According to r2SCAN meta-GGA, Zr2Pd3Au [P4mm] has a d<sub>NN</sub>(Pd–Pd) of 2.81 Å, a d<sub>NN</sub>(Zr–Pd) of 2.81 Å and a d<sub>NN</sub>(Pd–Au) of 2.84 Å.
At the r2SCAN meta-GGA level, orthorhombic La<sub>2</sub>Pd<sub>3</sub>Cu<sub>2</sub> [#63] shows a d<sub>NN</sub>(Pd–Cu) of 2.55 Å and a d<sub>NN</sub>(La–Pd) of 2.94 Å.
At the r2SCAN meta-GGA level, monoclinic Nb<sub>6</sub>CP<sub>2</sub> [#14] shows a d<sub>NN</sub>(Nb–C) of 2.18 Å and a d<sub>NN</sub>(Nb–P) of 2.48 Å.
According to r2SCAN+rVV10, Ca2Y3Te6 [C2/m] has a d<sub>NN</sub>(Y–Te) of 3.07 Å and a d<sub>NN</sub>(Ca–Te) of 3.13 Å.
According to r2SCAN meta-GGA, orthorhombic VFeCoPt [#47] has a d<sub>NN</sub>(Fe–Pt) of 2.62 Å and a d<sub>NN</sub>(V–Co) of 2.62 Å.
At the r2SCAN+rVV10 level, trigonal La<sub>6</sub>Co<sub>2</sub>Pt [#162] shows a d<sub>NN</sub>(La–Co) of 2.75 Å and a d<sub>NN</sub>(La–Pt) of 2.91 Å.
At the r2SCAN meta-GGA level, orthorhombic Hf<sub>4</sub>SiN<sub>2</sub> [#63] shows a d<sub>NN</sub>(Hf–N) of 2.20 Å and a d<sub>NN</sub>(Hf–Si) of 2.59 Å.
At the r2SCAN meta-GGA level, tetragonal Sc<sub>3</sub>Zr<sub>2</sub>Ag [#123] shows a d<sub>NN</sub>(Sc–Ag) of 2.99 Å, a d<sub>NN</sub>(Sc–Zr) of 3.19 Å and a d<sub>NN</sub>(Sc–Sc) of 3.24 Å.
At the r2SCAN meta-GGA level, Zr3Cu5Al6 [Pmmn] shows a d<sub>NN</sub>(Cu–Al) of 2.43 Å, a d<sub>NN</sub>(Cu–Cu) of 2.56 Å, a d<sub>NN</sub>(Zr–Al) of 2.86 Å and a d<sub>NN</sub>(Zr–Cu) of 2.87 Å.
At the r2SCAN meta-GGA level, orthorhombic PtCuZn<sub>2</sub> [#59] shows a d<sub>NN</sub>(Cu–Zn) of 2.61 Å and a d<sub>NN</sub>(Pt–Zn) of 2.63 Å.
At the r2SCAN+rVV10 level, KAuI2 [R-3m] shows a d<sub>NN</sub>(Au–I) of 2.55 Å and a d<sub>NN</sub>(K–I) of 3.48 Å.
According to r2SCAN meta-GGA, orthorhombic AgZn<sub>3</sub>Al<sub>2</sub> [#26] has a d<sub>NN</sub>(Zn–Al) of 2.62 Å and a d<sub>NN</sub>(Ag–Zn) of 2.66 Å.